Calculated properties

F on N's site next to Li on Ga's site in wurtzite GaN in P63mc (charge +1, spin 1/2, about Cs symmetry, nucleus: Ga with 4 N at 1.94 to 1.95 Å, 4.39 Å from the atom with the most spin, mean of 2 alike) was studied in PBEsol on HSE06 geometries, where its quadrupole coupling eQVzz/h of ⁶⁹Ga equals 2.04 MHz and its net spin on the atom (in its Voronoi cell) equals 0.001 electrons.

La on Hf's site next to a vacancy of O in HfO2 in Pca21 (charge 0, spin 1/2, on the O site with 3 Hf at a mean 2.10 Å, about C1 symmetry, nucleus: O with 3 Hf at 2.03 to 2.24 Å, 4.01 Å from the atom with the most spin) was studied in r2SCAN on HSE06 geometries (remark: the electron may be partly the host's own; in a test radical the isotropic part was over 25% off the all-electron value), where its isotropic ¹⁷O hyperfine coupling a equals -8.62 MHz and its axial ¹⁷O hyperfine coupling b (A∥ = a + 2b) equals -2.23 MHz.

Silver diffusion via vacancies in ZrB2 in P6/mmm (substitutional on the Zr site, paired with V_Zr) was studied in optB86b-vdW on r2SCAN geometries (remark: not checked against measurements; activation energies built on it missed their lab check), where its migration barrier (within the (001) plane) equals 4.67 eV, its upper bound on the migration barrier (in all three dimensions) equals 8.30 eV and its top of the highest hop in which the guest moves (above the lowest guest-vacancy pair) equals 0.72 eV.

Within DFT-PBEsol, RuSi in Pm-3m (biaxial tension, εxx = εyy, σzz = 0, z ⊥ (111)) (remark: not checked against measurements; in r2SCAN an instability sets in before the peak) is found to have an ideal biaxial strength (first peak of the true stress) of 38.2 GPa and an engineering biaxial strain at the peak stress of 20 %.

Within hybrid DFT (HSE06), Pd on Zr's site in monoclinic ZrO2 in P21/c (net spin 0 μB at charge 0 and 1 μB at charge -1) (remark: from an extrapolated curve; such barriers missed their lab check, and real ones can be far lower) is found to have a classical capture barrier from the configuration-coordinate curves (electron capture at charge 0) of 0.72 eV.

Within RPBE//rev-vdW-DF2, the formation of Mo(NH2)(PF3)* and PF3* from Mo(NH2)(PF3)2* on the Mo/N-terminated (001) facet of β-phase Mo2N (remark: this method puts whole depositions too far uphill) is found to have a reaction energy (each species adsorbed separately) of -0.12 eV.

Within r2SCAN on HSE06 geometries, Zn on Al's site next to Zn on Al's site in α-Al2O3 in R-3c (charge -1, spin 1/2, about C1 symmetry, nucleus: Zn with 6 O at 1.92 to 2.16 Å, part of the defect, 2.08 Å from the atom with the most spin) (remark: HSE06, which gave the structure, may spread the hole too far) is found to have a quadrupole coupling eQVzz/h of ⁶⁷Zn of 20.1 MHz and a net spin on the atom (in its Voronoi cell) of 0.090 electrons.

An In atom (neighbours O at 2.09, 2.15, 2.16 and 2.25 Å; H at 1.83 Å; nearest metal Ga at 3.21 Å; 1.83 Å from the defect) at interstitial H (charge -1; as H on metal; nearest metals In at 1.8 Å, In at 3.0 Å, Ga at 3.1 Å, Ga at 3.2 Å and Ga at 3.2 Å) in amorphous In-Ga-Zn-O (In:Ga:Zn = 1:4:1) was studied in LAK on r2SCAN geometries (remark: such values missed their lab check, which had only other elements; a learned potential made the glass; usually not the lowest form at this charge; includes a lasting rearrangement of the glass), where its quadrupole coupling C_Q of ¹¹⁵In equals 141 MHz and its field-gradient asymmetry η equals 0.62.

the surface reaction RuCl(CO)3_ads → Ru(CO)3_ads + Cl_ads on RuAl(110), Al/Ru termination was studied in harmonic transition-state theory on optB88-vdW//rev-vdW-DF2 (remark: the same calculation in rev-vdW-DF2 missed its lab check on barriers), where its log10 of the forward rate constant in s⁻¹ (200 °C) equals 11.0, its log10 of the forward rate constant in s⁻¹ (300 °C) equals 11.5, its log10 of the forward rate constant in s⁻¹ (400 °C) equals 11.9 and its log10 of the backward rate constant in s⁻¹ (300 °C, per site at unit coverages) equals 12.2.

Within DFT (r2SCAN), an O atom (bonded to 3 In; 3.95 Å from the defect) at an O vacancy (charge +2; the missing O was bonded to 4 In; nearest metals In at 2.4 Å, In at 2.4 Å, In at 2.4 Å, In at 2.5 Å and In at 3.1 Å) in amorphous In2O3 (remark: not checked against measurements; a learned potential made the glass; without the cell's charged background, about 0.2 eV higher per unit of positive charge; with the core hole its sign may differ) is found to have an initial-state O 1s binding-energy shift (relative to its element's mean in the defect-free film) of 0.41 eV and an initial-state O 1s binding-energy shift (relative to the same atom without the defect) of 0.28 eV.

oxygen interstitial near the interface between orthorhombic Hf0.5Zr0.5O2(100) and amorphous SiO2 (d = 4.4 Å from interface 1 into a-SiO2, bonding: 2 Si (q = 0), 2 Si (q = -2)) was studied in hybrid DFT (HSE06) (remark: one site in one model; the defect moves or rebonds away from this site; this method missed its lab check), where its transition level above valence band of orthorhombic Hf0.5Zr0.5O2 (0/-1) equals 3.03 eV, its transition level below conduction band of orthorhombic Hf0.5Zr0.5O2 (0/-1) equals 2.54 eV, its transition level above valence band of amorphous SiO2 (0/-1) equals 3.62 eV and its transition level below conduction band of amorphous SiO2 (0/-1) equals 3.85 eV.

An ordered monolayer of the phosphonic acid C12H11O3P (R-PO(OH)2 → RPO3H* + H*, R = biphenyl-4-yl, H* on a surface anion) on clean rutile TiO2 (110) surface (coverage 5.23 molecules nm⁻², 2 per surface cell) was studied in rev-vdW-DF2 (remark: this kind of calculation missed its lab check; sensitive to the slab's thickness; not every molecule is bonded to the surface; protons moved, so the layer isn't quite the equation's product), where its monolayer thickness (from the uncoated surface's top atom to the molecules', not counting H) equals 11.0 Å.